Calculated properties

Task: estimate the r2SCAN with HSE06 band edges + a polaron self-interaction correction result for Ag on Pb's site in Pb2ZrTiO6 in R3m (on the 3a site with 9 O neighbours at a mean 2.77 Å) (remark: a charge may not be stable; this method missed its lab check on levels).
Answer: ZPL energy for electron capture by the 0 charge state 3.05 eV, E_rel (e⁻ capture at q = 0) 1.12 eV, average phonon energy for electron capture in charge state 0 47 meV, classical barrier for electron capture by multiphonon emission at a center of charge 0 0.83 eV and PL FWHM (300 K, electron capture, initial charge 0) 0.64 eV

Task: estimate the r2SCAN+rVV10 result for an Al atom (in CH3Al; bonded to C, and to 3 Rh of the surface) of the adsorbed product of the step AlMe2* → AlMe* + Me* (earlier: AlMe3 monomer dissociates at its bond to Me) on bare Rh(111) (coverage 1.01 per nm²) (remark: the product may have lower forms).
Answer: d_Al-C 1.95 Å, shortest Al–Rh bond length to the surface 2.44 Å, distance from Al to the farthest surface Rh atom bonded to it 2.46 Å and height h above the top non-H atom of the adsorbate-free slab 1.9 Å

Task: estimate the RPBE//rev-vdW-DF2 result for the reaction Hf(CH3)* + H* → Hf* + CH4* on Si-terminated HfSi(210) (axes b < c < a) (remark: this method puts whole depositions too far uphill).
Answer: reaction energy relative to isolated adsorbed species, without coadsorbate interactions 0.30 eV

Task: estimate the rev-vdW-DF2 result for substitutional Sn on one Al site 5.7 Å below the Al-terminated NiAl(100) surface (remark: this method missed its lab check on pure metals; the clean slab may be magnetic).
Answer: substitution energy E_sub (Sn from solid α-Sn, Al to solid Al) 1.69 eV

Task: estimate the r2SCAN+rVV10 result for a vacuum-separated Hf0.5Zr0.5O2 (-111) slab containing 6 cation layers and constructed from the monoclinic structure (space group P21/c) (Hf–Zr alternating planes, no adsorbates, 1 Zn_Hf + 1 V_O / 44 Å², dopants in cation layer 2 counted from the surface) (remark: not checked against measurements).
Answer: solution energy, taking up wurtzite ZnO and giving off monoclinic HfO2 1.724 eV per Zn and ΔE_vac(doped) − ΔE_vac(undoped) with ΔE_vac taken as dopant-side face minus far face -0.06 eV

Task: estimate the HSE06 on r2SCAN geometries result for diamond (Fd-3m structure) in which aluminum substitutes for 1.56% of the carbon atoms (2.8×10²¹ impurities per cubic centimeter) (periodically repeated neutral dopants, lattice constants fixed at the undoped r2SCAN values, no SOC) (remark: not checked against measurements; its carriers are neither clearly free nor bound; the valence band edge is ill-defined).
Answer: theoretical center of gravity of the minority-spin in-gap impurity band relative to the valence-band maximum 0.45 eV, theoretical minority-spin in-gap impurity band minimum (energy above the VBM) 0.23 eV, theoretical energy above E_v of the top of the minority-spin impurity band in the band gap 0.83 eV, occupancy of the minority-spin in-gap impurity band 57 %, in-gap IB weight on Al (minority spin, ↓) 14 % and in-gap IB weight on the NN atoms of Al (minority spin, ↓) 35 %

Q: What does r2SCAN+rVV10 give for the band of the C-H stretch of CH3 bonded to O (the 3rd highest in wavenumber of 3 such; one mode per cell) at the reacting site before the step OMe* + H* → MeOH (earlier: MeOH dissociates at a bond to H) on clean (111) surface of iridium (in-plane cell area of 1.0 nm²)?
A: The average length of the bonds undergoing the stretching vibration is 1.111 Å and the bond-parallel Cartesian force constant k_∥ between the two bonded atoms is 24.0 eV/Å².

Task: estimate the PBEsol on r2SCAN+rVV10 geometries result for a substrate-free film of 7 cation layers cut parallel to (0001) from a wurtzite-type ZnO crystal (P63mc) (OH⁻/H⁺ adsorbed on the positive/negative polar surface, 2 of each per 2×2 supercell of area 36 Å²) (remark: not checked against measurements; sensitive to the arrangement of H).
Answer: vacuum level (VL) offset of the +P face with respect to the −P face -0.34 eV